The (110) surface of palladium selenide Pd6Se (#62) was studied in the study of adsorption in HSE06 (starting from r2SCAN's structures), where its ΔE_C* (HSE06) equals 1.57 eV. a (110)-oriented chalcopyrite BeSnAs2 surface was studied in the study of adsorption in HSE06 (starting from r2SCAN+rVV10's structures), where its ΔE_C* (HSE06) equals 3.92 eV. Within the study of adsorption in HSE06 (starting from r2SCAN's structures), a (100)-oriented Ge3P4 surface (#215) (remark: at this coverage) is found to have a ΔE_C* (HSE06) of 4.85 eV. The (110) surface of aluminum antimonide AlSb was studied in the study of adsorption in HSE06 (starting from r2SCAN's structures), where its ΔE_C* (HSE06) equals 4.22 eV.